Calculated properties

Within DFT (r2SCAN), Y2NiAu3 [Pmm2] is found to have a reflectance at 450 nm of 47 %, a reflectance at 550 nm of 53 %, a reflectance at 633 nm of 58 % and a reflectance at 650 nm of 59 %.
FeCo2InC [P4/mmm] was studied in DFT (r2SCAN), where its relative change in magnetic moment per unit volumetric strain, (dM/M)/(dV/V) equals 1.35 and its bulk modulus B equals 189 GPa.
Within r2SCAN+U+rVV10, RbCuCoBr5 [C2/c] is found to have an average Rb Bader charge of 0.85 e, an average Cu Bader charge of 0.84 e, an average Co Bader charge of 1.09 e and an average Br Bader charge of -0.56 e.
Within DFT (r2SCAN), orthorhombic ScZr<sub>2</sub>NiCu<sub>2</sub>In<sub>3</sub> [Amm2] is found to have an electric field gradient (EFG) V<sub>zz</sub> at scandium nuclei of -1.14 ×10²¹ V/m², a η<sub>Q</sub>(Sc) of 0.46, an abs(C<sub>Q</sub>) for Sc of 6.08 MHz, a highest ν<sub>NQR</sub>(Sc) of 1.27 MHz, an electric field gradient (EFG) V<sub>zz</sub> at zirconium nuclei of 2.94 ×10²¹ V/m² and a η<sub>Q</sub>(Zr) of 0.23.
RbAgCeBr6 [P-31c] was studied in r2SCAN+rVV10, where its splitting of the top two valence bands equals 0.00 eV.
Mg3Sc4Se8 [C2/m] was studied in DFT (r2SCAN), where its Sc 3d PDOS per atom integrated over occupied states equals 1.8, its Se 4p PDOS per atom integrated over occupied states equals 5.0 and its occupied Se 4p band center relative to the Fermi level equals -4.48 eV.
Within r2SCAN shifted to the HSE06 gap, orthorhombic LiSrLaS<sub>3</sub> [Pnma] is found to have an absorption threshold for vertical transitions at α = 1 μm⁻¹ of 3.25 eV, a calculated energy difference ΔE (absorption onset minus band gap) of 0.43 eV, an absorption threshold for vertical transitions at α = 10 μm⁻¹ of 3.73 eV, a 589 nm absorption coefficient due to k-conserving transitions of 0.00 per μm and an ideal solar cell efficiency for a 0.5 μm thick absorber with direct absorption only of 2.7 %.
monoclinic Cd<sub>2</sub>ZnCl<sub>6</sub> [C2/c] was studied in r2SCAN+rVV10, where its formation enthalpy equals -1.37 eV per atom.
Within r2SCAN+rVV10, monoclinic C<sub>18</sub>H<sub>16</sub>Ge [C2/c] is found to have an atomic volume of 10.3 A^3/atom.
Within DFT (r2SCAN), skutterudite LaRu<sub>4</sub>Sb<sub>12</sub> is found to have a small-sphere absorption in water over the 400–700 nm range of 7.1 μm²/μm³ and a small-sphere absorption in water over the 700–1350 nm range of 1.9 μm²/μm³.
Within r2SCAN+U, rhombohedral MnSc<sub>2</sub>SnO<sub>6</sub> [R3] is found to have an average Mn Bader charge of 1.53 e, an average Sc Bader charge of 2.11 e, an average Sn Bader charge of 2.51 e and an average O Bader charge of -1.38 e.
Within r2SCAN shifted to the HSE06 gap, orthorhombic Sr<sub>3</sub>(Se<sub>2</sub>O<sub>5</sub>)(SeO<sub>3</sub>)Cl<sub>2</sub> [Pnma] is found to have an absorption threshold for vertical transitions at α = 1 μm⁻¹ of 5.10 eV, a calculated energy difference ΔE (absorption onset minus band gap) of 0.17 eV, an absorption threshold for vertical transitions at α = 10 μm⁻¹ of 5.80 eV, a 589 nm absorption coefficient due to k-conserving transitions of 0.00 per μm and an ideal solar cell efficiency for a 0.5 μm thick absorber with direct absorption only of 0.0 %.